DFT (r2SCAN) run on TiV₂O₄ (Fd3̄m, No. 227) finished: net moment = 0.00 μB per atom
DFT (r2SCAN) run on Ga (Immm) finished: net moment = 0.00 μB per atom
DFT (r2SCAN) run on Ca₉Sn₃O₂ (P3̄m1, No. 164) finished: net moment = 0.00 μB per atom
r2SCAN+rVV10 run on ZnB₄Sb₃ (P1, No. 1) finished: net moment = 0.00 μB per atom
DFT (r2SCAN) run on MgNi₂Pd₉Te₂ (C2/m, No. 12) (remark: the magnetic order is undecided) finished: net moment = 0.16 μB per atom
r2SCAN+U run on CsCuMgF₆ (Cm, No. 8) finished: net moment = 0.00 μB per atom
r2SCAN+U+rVV10 run on (H3O)Fe(AsF6)2F (Pnma) finished: net moment = 0.00 μB per atom
r2SCAN+rVV10 run on Ga₂SiS₅ (P1, No. 1) finished: net moment = 0.00 μB per atom
r2SCAN+U+rVV10 run on MnRhO₂(SeO₃) (Pc, No. 7) (remark: the magnetic order is undecided) finished: net moment = 0.19 μB per atom
DFT (r2SCAN) run on Li₅NbO₄ (P2/c, No. 13) finished: net moment = 0.00 μB per atom
DFT (r2SCAN) run on Mn₂PbAs₂ (I4/mmm, No. 139) finished: net moment = 0.00 μB per atom
r2SCAN+U+rVV10 run on HoCoFeCl₇ (P6₃mc, No. 186) (remark: 4f moments left out) finished: net moment = 0.00 μB per atom